First-principles data

formula; space group; system; theory; remark; result
LaAu4AgGa2; R-3m; (11-20) surface, 6.7 Å film; r2SCAN+D4; -; density of states within about 0.2 eV of the Fermi level 0.394 states/eV per atom
trigonal Ba2 Mn1 Se6 Ti1; P-3m1, no. 164; (10-10) surface plane, d_slab = 18.0 Å; r2SCAN meta-GGA; not the ground state; "density of states within about 0.2 eV of the Fermi level 0.260 states/eV per atom; spin polarisation near the Fermi level 1.20 %; largest spin moment on one atom 3.095 μB"
C2 Ti1 V2; -; (11-20)-oriented film, approximately 7 Å thick, indexed in the unit cell of the ordered structure; r2SCAN meta-GGA; -; density of states within about 0.2 eV of the Fermi level 0.628 states/eV per atom
orthorhombic Sn4 Sr1; Cmcm, no. 63; (110) surface plane, d_slab = 4.6 Å; r2SCAN meta-GGA; -; density of states within about 0.2 eV of the Fermi level 0.347 states/eV per atom